[r2SCAN+rVV10] Ba2Pd2Bi in C2/c: 450 nm reflectance = 40 %, 550 nm reflectance = 41 %, 633 nm reflectance = 43 %, 650 nm reflectance = 44 %
[r2SCAN] LaMgIr4 in F-43m (remark: elastically unstable): C11 = 159 GPa, C12 = 211 GPa, C44 = 50.6 GPa